Computed values

crystal  space group  system  theory  remark  result
trigonal intermetallic Au2Zn3  P-3m1, trigonal  Pd_Au defect, 1 in every 18 substituted  r²SCAN  -  ΔE_sub -0.4 eV
tetragonal intermetallic MgVCo2 (110) surface  P4/mmm, tetragonal  4.0 Å thick layer  r²SCAN+rVV10  doubtful  net magnetization 0.3 Bohr magnetons per atom
L12 Mn3Ge  -  Sn_Mn defect, 1 in every 24 substituted  PET-OMat-S (machine-learned potential)  -  ΔE_sub 1.7 eV
Ca3PdAl3Ge2  P-62m  (10-10) surface, 18.0 Å film  TASK  -  density of states within about 0.2 eV of the Fermi energy 0.451 states/eV per atom